Calculated properties

According to mTASK, a (010) slab of imiterite (Ag2HgS2) (d_slab = 3.9 Å) has a calculated lowest direct band-gap energy E_dir of 2.719 eV.
At the r2SCAN level, a (010) film of Tl4InI5 (about 10 Å thick, with Au for the outermost In) shows a calculated lowest direct band-gap energy E_dir of 1.527 eV.
According to PBEsol, the As3 Ga3 In2 Sb2(010) surface (#8) (d_slab = 8.5 Å) has a calculated lowest direct band-gap energy E_dir of 0.960 eV.
At the PBEsol level, the Ge3 S2 Se3 Sn2(010) surface (#8) (d_slab = 5.9 Å) shows a calculated lowest direct band-gap energy E_dir of 0.563 eV.